lone vanadium adatom on suspended monolayer 1H-MoTe2 with a molybdenum monovacancy | r2SCAN+rVV10 (remark: not checked against measurements; a trap on the path costs more to leave; leaving the opening costs more) | barrier to pass through the sheet from where it lands: 0.07 eV
Mo3Al (Pm-3n), La migration by the vacancy mechanism, on Mo's site, paired with a vacancy of Mo | r2SCAN (remark: not checked against measurements; activation energies built on it missed their lab check) | migration barrier (along [010]): 5.34 eV | upper bound on the migration barrier (in all three dimensions): 5.64 eV | top of the highest hop in which the guest moves (above the lowest guest-vacancy pair): 5.34 eV